[DFT (r2SCAN)] CaIrZn [Imma]: lightness in the CIE L*a*b* color space = 79, CIELAB a* (+ red, − green) = -2, CIE b* = 9, chroma C* = 9
[DFT (r2SCAN)] Fe2Si3 [P-3m1]: lightness in the CIE L*a*b* color space = 68, CIELAB a* (+ red, − green) = 2, CIE b* = 2, chroma C* = 3
[DFT (r2SCAN)] ZrPtAl2 [Cmcm]: lightness in the CIE L*a*b* color space = 79, CIELAB a* (+ red, − green) = -1, CIE b* = 5, chroma C* = 5
[DFT (r2SCAN)] Ta2Pd9Te [P4/mmm]: lightness in the CIE L*a*b* color space = 81, CIELAB a* (+ red, − green) = -3, CIE b* = 2, chroma C* = 4
[DFT (r2SCAN)] ScHfGa4 [Immm]: lightness in the CIE L*a*b* color space = 77, CIELAB a* (+ red, − green) = 1, CIE b* = -3, chroma C* = 3
[DFT (r2SCAN)] Ti6NiRh [I4/mmm]: lightness in the CIE L*a*b* color space = 78, CIELAB a* (+ red, − green) = 4, CIE b* = 3, chroma C* = 5
[DFT (r2SCAN)] YAgAu [I4mm]: lightness in the CIE L*a*b* color space = 78, CIELAB a* (+ red, − green) = -2, CIE b* = 5, chroma C* = 5
[DFT (r2SCAN)] BaRu2Ge2 [Fddd]: lightness in the CIE L*a*b* color space = 75, CIELAB a* (+ red, − green) = -6, CIE b* = 6, chroma C* = 8
[DFT (r2SCAN)] YScZn [I4mm]: lightness in the CIE L*a*b* color space = 77, CIELAB a* (+ red, − green) = -2, CIE b* = 1, chroma C* = 2
[r2SCAN+rVV10] BaMgSb2 [P4/nmm]: lightness in the CIE L*a*b* color space = 56, CIELAB a* (+ red, − green) = -1, CIE b* = -14, chroma C* = 14
[DFT (r2SCAN)] Zn (zinc) [R-3m]: lightness in the CIE L*a*b* color space = 90, CIELAB a* (+ red, − green) = 0.00, CIE b* = -6, chroma C* = 6
[DFT (r2SCAN)] Ca3In2Sn [Cmmm]: lightness in the CIE L*a*b* color space = 82, CIELAB a* (+ red, − green) = 6, CIE b* = 7, chroma C* = 9
[DFT (r2SCAN)] SrAuSn2 [Cmcm]: lightness in the CIE L*a*b* color space = 73, CIELAB a* (+ red, − green) = 2, CIE b* = -4, chroma C* = 5
[DFT (r2SCAN)] Ca3Rh2Sb3 [Cmcm]: lightness in the CIE L*a*b* color space = 71, CIELAB a* (+ red, − green) = 2, CIE b* = 7, chroma C* = 7
[DFT (r2SCAN)] ErPdAs [Pnma]: lightness in the CIE L*a*b* color space = 74, CIELAB a* (+ red, − green) = -1, CIE b* = 3, chroma C* = 3
[DFT (r2SCAN)] CaAg6Zn6 [Immm]: lightness in the CIE L*a*b* color space = 91, CIELAB a* (+ red, − green) = 0.00, CIE b* = 4, chroma C* = 4